DFT results

PBE0-D3(BJ)//ωB97X-D3(BJ) run on gas-phase dissociative ionization e⁻ + GaBr3(thf) → GaBr2(thf) + Br⁺ + 2 e⁻, thf: tetrahydrofuran (remark: not checked against measurements) finished: thermochemical threshold E_th(0 K) = 15.53 eV
HSE06 hybrid DFT run on B1 magnesium monoxide, silver at the magnesium position, charge -1 finished: onsite force constant Φ_ii of the silver atom along any direction = 8.9 eV/Å²
ωB97M-V//r²SCAN+rVV10 run on bare (0001) surface of α-Al₂O₃, etch step (*F)2(*O)3AlF → the surface without it + AlF3(g) (AlF3 leaving; once the site has reacted with 3 HF), 1.37 nm² cell (remark: not checked against measurements; it's only for a move to another site; the saddle may be that of another motion) finished: activation barrier = 3.84 eV
r²SCAN-D4//ωB97X-D3(BJ) run on gaseous MgF(NH2), name: amidofluoromagnesium (remark: not checked against measurements) finished: vertical ionization potential = 9.10 eV, adiabatic ionization energy (AIE) = 8.82 eV, vertical electron affinity = 0.21 eV, adiabatic electron affinity = 0.55 eV, vertical photodetachment energy of the anion = 1.11 eV
r²SCAN + Boltzmann transport run on LiRhIn₂ (Fm3̄m) (remark: this method missed its lab check) finished: phonon-limited electrical resistivity at 295 K = 8.57 uOhm cm, phonon-limited electrical resistivity at 373 K = 11.0 uOhm cm, phonon-limited electrical resistivity at 673 K = 20.1 uOhm cm
HSE06 on r²SCAN geometries run on amorphous indium gallium zinc oxide with an atomic ratio of In:Ga:Zn = 1:1:4, O atom (bonded to 1 Ga and 2 Zn; 2.72 Å from the defect) at interstitial H (charge -1; as H on metal; nearest metals Zn at 1.6 Å, Zn at 2.0 Å, Zn at 2.5 Å, Zn at 2.7 Å and Zn at 3.1 Å) (remark: such values missed their lab check; a learned potential made the glass; usually not the lowest form at this charge; the sign means little, as η is near 1) finished: oxygen-17 quadrupolar coupling C_Q = 3.62 MHz
B2GP-PLYP-D3(BJ)//ωB97X-D3(BJ) run on gaseous SbCl2I, name: dichloroiodoantimony (remark: not checked against measurements; probably a little low, as the bonds to iodine come out too short) finished: vertical electron affinity = 0.59 eV, vertical photodetachment energy of the anion = 3.54 eV
r²SCAN + T-matrix and Boltzmann transport run on rutile tin(IV) oxide, scandium at the tin position, charge -1, no free-carrier scattering, 1e20 defects/cm³, averaged over directions (remark: this method missed its lab check on dopants that give free carriers; the defect's scattering is probably a little low) finished: phonon heat conductivity at a temperature of 200 K = 66.9 W/mK, phonon heat conductivity at a temperature of 400 K = 30.4 W/mK, phonon heat conductivity at a temperature of 600 K = 19.6 W/mK
r²SCAN + T-matrix and Boltzmann transport run on zinc-blende AlP (F-43m), Sb on Al's site, charge +2, no free-carrier scattering, 1e20 defects/cm³, 300 K, relaxation-time approximation (remark: this method missed its lab check on dopants that give free carriers; the defect's scattering is probably a little low) finished: upper cutoff frequency for 50% of the cumulative phonon thermal conductivity = 3.5 THz, phonon mean free path (MFP) at which cumulative κ reaches 50% of the total = 69 nm
r²SCAN+rVV10 + spin-orbit coupling run on Ge replacing B next to a vacant N site in a free-standing h-BN monolayer (remark: the conduction band edge is a weakly bound state; such values missed their lab check) finished: charge-state transition level (+1/+2) under the CBM = 6.77 eV, charge-state transition level (0/+1) under the CBM = 4.85 eV, charge-state transition level (-1/0) under the CBM = 0.96 eV
LAK on r²SCAN geometries run on amorphous InGaZnO4 (cooled at 270 K/ps), O atom (bonded to 2 In and 1 Zn at 1.93 to 2.11 Å), defect-free, quenched sample 2 (remark: such values missed their lab check; a learned potential made the glass) finished: oxygen-17 quadrupolar coupling C_Q = 5.00 MHz
r²SCAN-D4//ωB97X-D3(BJ) run on the gas-phase ion-pair formation e⁻ + GeHI → GeI⁺ + H⁻ + e⁻ (remark: not checked against measurements) finished: thermochemical threshold E_th(0 K) = 9.28 eV
PBEsol ΔSCF on r²SCAN+rVV10 geometries run on dehydrated amorphous SiO₂ with strained, exposed Si sites and 1.4 free OH/nm², N atom (in C9H17N2Zr; bonded to 2 C and Zr; N-C 1.44 to 1.46 Å, N-Zr 2.05 Å) of reacted ZrCp(NMe2)3 (split into C9H17N2Zr (on O) and C2H6N (on Si)), coverage 0.69 per nm² (remark: its lab check passed, but had no case like this; one small patch, and a learned potential made the glass; the surface is metastable, as it has a lower form; other products may be lower) finished: N 1s XPS peak position on a binding-energy scale zeroed at the adsorbate-free surface's vacuum level and calibrated with one measured line = 403.40 eV
LAK on r²SCAN geometries run on amorphous indium gallium zinc oxide with an atomic ratio of In:Ga:Zn = 2:2:1, O atom (bonded to 3 In and 1 Zn at 2.02 to 2.28 Å), defect-free, quenched sample 7 (remark: such values missed their lab check; a learned potential made the glass) finished: oxygen-17 quadrupolar coupling C_Q = -1.91 MHz
ωB97M-V/SMD//B3LYP-D4 run on Ge–Si oxidation by H₂O₂(aq) in SiGe modeled as the Ge(SiH₃)(OH)₂-SiH₃ cluster, 2 further explicit waters, etchant at 1 mol/L, multistep oxidation (remark: this method missed its lab check; the change with temperature is unreliable; ωB97M-V's barriers for Ge and SiGe are far above those from measured etch rates) finished: Gibbs free energy barrier at 80 °C (largest rise from the reactants or any preceding minimum) = 96.2 kJ mol⁻¹, log10 of the Eyring rate constant per bond (s⁻¹) at 80 °C and 1 M etchant = -1.4
PBE0-D3(BJ) run on gas-phase reaction [Cu(OH)]2 → 2 Cu(OH) (remark: not checked against measurements) finished: enthalpy of dissociation at 298 K = 195.8 kJ mol⁻¹, reaction entropy at 298 K and 1 bar = 143 J/(mol K)